Calculated properties

According to MS-B86bl, the HfTi3Ga2(010) surface in Pmc2_1 (8.3 Å thin film) has a mean density of states in a window of roughly ±0.2 eV centred on E_F of 1.516 states/eV per atom.

According to BLYP, normal spinel manganese gallate (remark: not the ground state) has a net magnetization of 0.71 μB per atom.

According to PBEsol, the neutral Sb vacancy in Pt5SnSb in P4/mmm (supercell of 28 atoms) (remark: doubtful: the average over energy may be far from the value at the Fermi level itself, and can even change the other way) has a mean density of states in a window of roughly ±0.4 eV centred on E_F of 0.400 states/eV per atom.

According to HSE06, a thin (010)-oriented layer of MoPt5 (≈12 Å thick, Pt → Au substitution at the outermost Pt sites) has a calculated band-gap energy of 0.00 eV.

According to HSE06+D3, HfTiZrS3Se3 in R3 has a calculated band-gap energy of 0.95 eV.

According to PBEsol, the rhombohedral polonium(11-20) surface (11.9 Å thin film) (remark: doubtful) has a mean density of states in a window of roughly ±0.2 eV centred on E_F of 0.489 states/eV per atom.

At the HSE06 level, a thin (100)-oriented layer of NiAu2In (~8 Å slab cut parallel to {110} of the tetragonal parent structure, with Sn occupying the outermost In sites) shows a work function Φ of 4.74 eV.

According to r²SCAN+D3(BJ), a sheet of VPdTe4 in Cm (2 layers) has a calculated band-gap energy of 0.00 eV.

According to HSE06, a Ga-on-Si substitution in Ti4Si2CN in P-3m1 (1/8 substitution) (remark: doubtful: it includes the strain energy of another functional's geometry) has a ΔE_sub of -0.03 eV.

At the PBEsol level, a Li-on-Mg substitution in Mg4Co in I4/m (1/20 substitution) shows a mean density of states in a window of roughly ±0.4 eV centred on E_F of 0.629 states/eV per atom.

At the optPBE-vdW level, the neutral Se vacancy (next to 4 In and 2 Sn) in InSn3Se4 in P4/mmm (32-atom supercell, referenced to the pure elements) (remark: doubtful: it includes the strain energy of another functional's geometry) shows a defect formation energy of 1.37 eV.

At the TASK level, a neutral Te self-interstitial in HgZn4S3Te2 in Cm (supercell of 30 atoms) shows a calculated width of the largest electronic gap close to E_F of 1.794 eV and a calculated energy gap between occupied and unoccupied states of 1.794 eV.

At the PBEsol level, Ni3Zn3Ga in R-3m shows a formation energy from the elements of -0.26 eV atom⁻¹.

At the r2SCAN level, a neutral Na-on-K antisite defect in K2NaTiOF5 in I4mm (supercell of 30 atoms) shows a calculated width of the largest electronic gap close to E_F of 4.408 eV and a calculated energy gap between occupied and unoccupied states of 4.408 eV.

At the LDA level, a Mn-on-Cu substitution in L12 Au3Cu (doped with 12.5% manganese) shows a mean density of states in a window of roughly ±0.4 eV centred on E_F of 0.344 states/eV per atom, a spin polarization around the Fermi energy of -10.75 %, a total spin moment per cell of 4.601 Bohr magnetons and a largest atomic spin magnetic moment of 4.066 Bohr magnetons.

According to mBEEF, the (100) surface of Mg3ZnO4 in Imm2 (3.5 Å film) has an electron affinity χ of 2.76 eV.